formula & space group & system & functional & remark & ΔE_sub [eV] \\
\hline
B11 TiAg & P4/nmm & W substituting for Ag, 1 in 16 & r²SCAN+SOC & - & 2.41 \\
hexagonal CaC₆ & P6₃/mmc & La-on-Ca substitution (La_Ca), 1 in 8 & MS-B86bl & doubtful: it includes the strain energy of another functional's geometry & -0.63 \\
Ca4Ni & R-3m & Cu substituting for Ni, 1 in 7 & DFT (PBEsol) & - & 0.10 \\
scrutinyite (PbO₂) & - & Al-on-Pb substitution (Al_Pb), 1 in 8 & r²SCAN+rVV10 & - & -3.46 \\
rhombohedral Zn₂Au₄YMg & R3̄m & Lu-on-Y substitution (Lu_Y), 1 in 4 & DFT (r2SCAN) & - & 0.21 \\
monoclinic Pd₂Sc₃Ge₄ & C2/m & As-on-Ge substitution (As_Ge) (9-fold site), 1 in 12 & hybrid DFT (HSE06) & - & -0.46 \\
tetragonal Zn₂Ag₅Ca₂ & P4/mmm & Cd-on-Zn substitution (Cd_Zn), 1 in 8 & DFT (r2SCAN) & - & 0.16 \\
orthorhombic Al₆Ni₃Co₂Ru & Pmm2 & Cu-on-Ni substitution (Cu_Ni) (next to 8 Al, 5 Ni and 1 Ru), 1 in 6 & DFT (PBEsol) & - & 0.85 \\